First-principles data

Formula	Symmetry	System	Method	Remark	Result
γ-TiAl	P4/mmm	Y substituting for Ti, 1 in 16	DFT-PBEsol	-	electronic density of states near the Fermi level (within about 0.4 eV) 0.902 states/eV per atom
CNNb$_{2}$Zr$_{2}$	P4mm, no. 99	-	vdW-DF3-opt2	-	electronic density of states near the Fermi level (within about 0.4 eV) 0.740 states/eV per atom
Pd$_{2}$Si$_{2}$Zr	Cmc2$_{1}$, no. 36	neutral palladium-on-silicon antisite defect (PdSi) (5-fold site), 30-atom cell	r2SCAN+D3(BJ)-ATM	-	electronic density of states near the Fermi level (within about 0.4 eV) 0.443 states/eV per atom
C$_{3}$Mo$_{4}$Si	Pmm2, no. 25	neutral interstitial nitrogen (N$_\text{i}$), 32-atom cell	DFT-HSE06	-	electronic density of states near the Fermi level (within about 0.4 eV) 0.237 states/eV per atom
HfCoSi	Pnma	-	optPBE-vdW	-	electronic density of states near the Fermi level (within about 0.4 eV) 0.709 states/eV per atom
1T-PtTe$_{2}$	-	sulfur-for-tellurium substitution (STe), 1 in 18	PBEsol+SOC	-	electronic density of states near the Fermi level (within about 0.4 eV) 0.413 states/eV per atom
Co$_{4}$CuNb	F-43m, no. 216	neutral cobalt-on-niobium antisite defect (CoNb), 24-atom cell	DFT (LDA)	-	electronic density of states near the Fermi level (within about 0.4 eV) 1.428 states/eV per atom; spin polarization P close to the Fermi level -45.13 %; net spin magnetic moment per cell 17.55 μB; largest single-site spin moment (m$_{max}$) 1.886 μB
GaPd$_{4}$Sn$_{3}$Y$_{2}$	C222, no. 21	platinum-for-palladium substitution (PtPd) (site 2 of 3), 1 in 12	r2SCAN+SOC	-	electronic density of states near the Fermi level (within about 0.4 eV) 0.473 states/eV per atom
AgCuSnTe3	P21/m	neutral H interstitial, 24-atom cell	r2SCAN+rVV10	-	electronic density of states near the Fermi level (within about 0.4 eV) 0.351 states/eV per atom
alpha-Ta5Si3	I4/mcm	-	DFT-PBEsol	-	electronic density of states near the Fermi level (within about 0.4 eV) 0.363 states/eV per atom
Mo$_{3}$Nb$_{2}$S$_{7}$Se$_{3}$	Cm, no. 8	-	HSE06+D3(BJ)	-	electronic density of states near the Fermi level (within about 0.4 eV) 0.163 states/eV per atom
ZrZnInAl	Pmmm	Mg substituting for In, 1 in 8	r2SCAN+rVV10	-	electronic density of states near the Fermi level (within about 0.4 eV) 0.259 states/eV per atom
AsGa$_{3}$Pt$_{4}$Sr$_{2}$	C222, no. 21	nickel-for-platinum substitution (NiPt) (site 1 of 3), 1 in 12	DFT-r2SCAN	doubtful: the cells may differ in a second way, such as a distortion that only some of them made, so their differences needn't come from the stated change	electronic density of states near the Fermi level (within about 0.4 eV) 0.406 states/eV per atom
BaSrPt2Al3	Cm	-	rev-vdW-DF2	-	electronic density of states near the Fermi level (within about 0.4 eV) 0.508 states/eV per atom
Cr3Ir	Pm-3n	Bi substituting for Ir, 1 in 8	r2SCAN+rVV10+SOC	-	electronic density of states near the Fermi level (within about 0.4 eV) 1.191 states/eV per atom
Co$_{2}$MoRu$_{7}$	Cm, no. 8	-	HISS	-	electronic density of states near the Fermi level (within about 0.4 eV) 0.718 states/eV per atom
Hf$_{3}$OZr	P1, no. 1	neutral oxygen self-interstitial (O$_\text{i}$), 30-atom cell	DFT-r2SCAN	-	electronic density of states near the Fermi level (within about 0.4 eV) 0.521 states/eV per atom
TaReSi	P31m	neutral Si vacancy (9-fold site), 27-atom cell	DFT-HSE06	-	electronic density of states near the Fermi level (within about 0.4 eV) 0.304 states/eV per atom
NbV3N5	Cm	-	TASK	-	electronic density of states near the Fermi level (within about 0.4 eV) 0.389 states/eV per atom
Ba$_{9}$In$_{4}$N	P-1, no. 2	neutral barium vacancy (VBa) (3-fold site), 28-atom cell	DFT-HSE06	-	electronic density of states near the Fermi level (within about 0.4 eV) 0.888 states/eV per atom
Ti8C4O3	C2/m	Ge substituting for C (site 3 of 3), 1 in 8	DFT-r2SCAN	-	electronic density of states near the Fermi level (within about 0.4 eV) 0.433 states/eV per atom
AgAu$_{2}$InSb$_{2}$	P-4m2, no. 115	neutral gold vacancy (VAu), 24-atom cell	r2SCAN+SOC	-	electronic density of states near the Fermi level (within about 0.4 eV) 0.368 states/eV per atom
CaGa$_{3}$Zn$_{2}$	P6/mmm, no. 191	gold-for-zinc substitution (AuZn), 1 in 12	HSE03	-	electronic density of states near the Fermi level (within about 0.4 eV) 0.305 states/eV per atom
AuP$_{8}$Pd$_{3}$	R-3, no. 148	sulfur-for-phosphorus substitution (SP) (next to 1 P and 3 Pd), 3.12% S	DFT-HSE06	-	electronic density of states near the Fermi level (within about 0.4 eV) 0.314 states/eV per atom